| formula | space group | system | functional | remark | surface energy per unit area [J/m2] |
|---|---|---|---|---|---|
| Sm2BiO2(101) slab | I4/mmm | 11.3 Å thin film | PBEsol | - | 0.7 |
| TiVAl2(100) slab | I4/mmm | 11.6 Å thin film | PET-OMat-S (machine-learned potential) | - | 1.7 |
| AlSiCN(11-20) slab | P3m1 | 6.2 Å thin film | r²SCAN | - | 2.6 |
| PdCuZnAl(110) slab | P4mm | 8.6 Å thin film | MACE-MPA-0 (machine-learned potential) | - | 1.1 |
| CsLiTiF6(11-20) slab | P312 | 5.3 Å thin film | HSE06 | - | 0.2 |
| BaO3(010) slab | Aea2 | 7.1 Å thin film | PET-OMat-S (machine-learned potential) | - | 0.4 |
| LaRhNiSnAs(101) slab | P4/nmm | 11.9 Å thin film | PBEsol | - | 1.1 |
| CaFeGe2O6 | C2/c | (001) surface, 7.8 Å film | MACE-MPA-0 (machine-learned potential) | - | 0.8 |
| Ca2RhF8(100) slab | C2/m | 9.0 Å thin film | PBEsol | - | 0.5 |
| BaIrGa2 | P63/mmc | (10-10) surface, 7.4 Å film | SevenNet-l3i5 (machine-learned potential) | - | 0.7 |
| RuB(110) slab | I41md | 5.0 Å thin film | HSE06 | doubtful: it includes the strain energy of another functional's geometry | 3.4 |
| Zr4CSb2As(11-20) slab | P-3m1 | 9.0 Å thin film | r²SCAN | - | 1.4 |
| K2IrCl2Br4(001) slab | C2/m | 11.7 Å thin film | PBEsol | - | 0.1 |
| CrNiN2(110) slab | I-42d | 4.5 Å thin film | PBEsol | - | 1.6 |
| GdCoSi3(100) slab | I4mm | 4.0 Å thin film | r²SCAN | - | 1.4 |
| BaSr2Pd2(100) slab | Cmc21 | 4.5 Å thin film | vdW-DF3-opt2 | doubtful: it includes the strain energy of another functional's geometry | 0.6 |
| BaCuSn(100) slab | P4/nmm | 9.4 Å thin film | PET-OMAD-S (machine-learned potential) | - | 0.6 |
| TiV2Ir(110) slab | Ama2 | 5.9 Å thin film | vdW-DF-C09 | doubtful: it includes the strain energy of another functional's geometry | 3.5 |
| Ag3PTe4(100) slab | Pmn21 | 8.7 Å thin film | r2SCAN+SOC | doubtful: it includes the strain energy of another functional's geometry | 0.2 |
| Au2Ag7Ga2(110) slab | C2/m | 13.9 Å thin film | PBEsol | - | 0.9 |
| Ta2Se3 | P21/m | (010) surface, 10.1 Å film | PBEsol | doubtful: this method may have relaxed the cell to another structure than the given one | 1.0 |
| Ti2GeO6 | C2/c | (110) surface, 7.7 Å film | LDA | doubtful: it includes the strain energy of another functional's geometry | 0.2 |
| vacancy-ordered double perovskite Cs2SnBr6(111) slab | - | 6.2 Å thin film | r²SCAN | - | 0.1 |
| CaZnSbH(11-20) slab | R-3m | 8.6 Å thin film | HSE06 | - | 0.5 |
| MnFe3PtPd(110) slab | Pmm2 | 6.4 Å thin film | vdW-DF | doubtful: it includes the strain energy of another functional's geometry | 1.7 |
| SrLa2P(11-20) slab | R3m | 4.1 Å thin film | MACE-MPA-0 (machine-learned potential) | - | 0.6 |
| ScHfTi2Sb2 | I4mm | (100) surface, 5.9 Å film | SevenNet-l3i5 (machine-learned potential) | - | 1.2 |
| Ti3MoCo2(101) slab | P4/mmm | 5.7 Å thin film | r²SCAN | - | 2.7 |
| 2H delafossite CuAlO2(10-10) slab | - | 9.9 Å thin film | r2SCAN+D3(BJ) | - | 1.4 |
| ordered W0.8Mo0.2(100) slab | I4/m | 10.6 Å thin film | PBEsol | - | 3.9 |
| Co2Ni2InSb | P-6m2 | (11-20) surface, 8.5 Å film | SevenNet-0 (machine-learned potential) | not the ground state | 0.8 |
| Sc2ZrN3(10-10) slab | P-3m1 | 11.0 Å thin film | MS1 | doubtful: it includes the strain energy of another functional's geometry | 2.7 |